Calculated properties

- ordered Ga0.75Al0.25P0.25Sb0.75, (11-20)-cut slab, about 8 Å thick (on the ordered crystal's own axes), with Bi for the outermost Sb: HISS calculated band gap 1.47 eV